Calculated properties

We ran r2SCAN meta-GGA on VIrP (Pnma) and found that its Ir quadrupolar coupling constant C_Q (absolute value) is 112 MHz and its highest zero-field quadrupole resonance frequency of the Ir nuclei is 57.7 MHz. We ran r2SCAN meta-GGA on the Mössbauer signal from 197Au nuclei in SrLaPdAu (Amm2) and found that its Au Mössbauer ΔE_Q is 1.16 mm/s, its EFG tensor eigenvalue V_zz for Au is 10.9 ×10²¹ V/m² and its asymmetry parameter of the electric field gradient at Au is 0.00. When Mn at the Hf position (Mn(Hf)) in HfGe2O6 (C2/c) (in the growth that favours it most) is calculated with r²SCAN with HSE06 band edges (remark: further charges may be stable), the formation energy at the VBM for charge state 0 is 1.09 eV. When Nb on Zr's site in HfZr3O8 (I-42m) (site 4d at 0 0.5 0.25, in the growth that favours it most) is calculated with r²SCAN with HSE06 band edges, the formation energy ΔE_f with the Fermi level at the center of the bandgap is -0.86 eV.